Simulation summary

Calculations on Ca₂Cu₄AuGe₃ (space group P-4m2) with r2SCAN yield a main component Vzz of the EFG tensor at Ca of 0.68 ×10²¹ V/m², an EFG asymmetry (Ca) of 0.08, a Ca NQCC (absolute value) of 0.673 MHz and a highest pure quadrupole resonance frequency of calcium of 0.144 MHz.
With r2SCAN, we obtain for Y6Sc2Zn (space group P42/mnm) a main component Vzz of the EFG tensor at Sc of 1.33 ×10²¹ V/m², an EFG asymmetry (Sc) of 0.18, a Sc NQCC (absolute value) of 7.08 MHz, a highest pure quadrupole resonance frequency of scandium of 1.51 MHz, a main component Vzz of the EFG tensor at Zn of 0.10 ×10²¹ V/m² and an EFG asymmetry (Zn) of 0.56.
With r2SCAN, we obtain for PuNi2Si2 (space group I4/mmm) a main component Vzz of the EFG tensor at Ni of -0.85 ×10²¹ V/m², an EFG asymmetry (Ni) of 0.45, a Ni NQCC (absolute value) of 3.32 MHz, a highest pure quadrupole resonance frequency of nickel of 1.71 MHz, a main component Vzz of the EFG tensor at Si of 2.57 ×10²¹ V/m² and an EFG asymmetry (Si) of 0.00.
Calculations on Co3OF5 (space group P21) with r2SCAN+U yield a main component Vzz of the EFG tensor at O of -3.46 ×10²¹ V/m², an EFG asymmetry (O) of 0.27, an O NQCC (absolute value) of 2.14 MHz and a highest pure quadrupole resonance frequency of oxygen of 0.634 MHz.